monoclinic ordered W$_{0.5}$Mo$_{0.5}$O$_3$ [No. 6] was studied in GGA-PBE (remark: doubtful: it includes the strain energy of another functional's geometry), where its ΔE$_f$ equals -2.0 eV atom⁻¹.

Within rSCAN, RbLi₄La [P6/mmm] (remark: doubtful: it includes the strain energy of another functional's geometry) is found to have a ΔE$_f$ of 0.2 eV atom⁻¹.

rhombohedral Ta$_5$Al$_2$C$_3$ [No. 166] was studied in PET-OMat-S (machine-learned potential), where its ΔE$_f$ equals -0.6 eV atom⁻¹.

monoclinic YLuO$_3$ [No. 12] was studied in r2SCAN+D3(BJ)-ATM (remark: doubtful: it includes the strain energy of another functional's geometry), where its ΔE$_f$ equals -3.9 eV atom⁻¹.

Within PET-OMAD-S (machine-learned potential), orthorhombic ordered Sc$_{0.6}$Al$_{0.1}$Ga$_{0.3}$N [No. 38] is found to have a ΔE$_f$ of -1.4 eV atom⁻¹.

A 2D form of monoclinic MoSeTe [No. 6] (1 layer) was studied in PBE+D3(BJ), where its ΔE$_f$ equals -0.4 eV atom⁻¹.

Within PET-OMat-S (machine-learned potential), a 2D form of trigonal InAl$_2$P$_3$ [No. 156] (1 layer) (remark: doubtful: it includes the strain energy of another functional's geometry) is found to have a ΔE$_f$ of 0.1 eV atom⁻¹.

tetragonal RuNiAl$_2$ [No. 123] was studied in GGA-PBE, where its ΔE$_f$ equals -0.7 eV atom⁻¹.